Crystal & Space group & Functional & Remark & Highest-frequency Γ mode without LO–TO splitting [cm^-1] \\
\hline
Hf$_{2}$N$_{2}$O & I4/mmm & DFT (PBEsol) & without LO-TO splitting & 797 \\